First-principles data

r²SCAN run on BaSrPt8B2 (space group P6/mmm) finished: Ba 5d contribution to N(E_F) in states per eV per Ba atom = 0.079, Sr 4d contribution to N(E_F) in states per eV per Sr atom = 0.12, Pt 5d contribution to N(E_F) in states per eV per Pt atom = 0.48, B 2p contribution to N(E_F) in states per eV per B atom = 0.19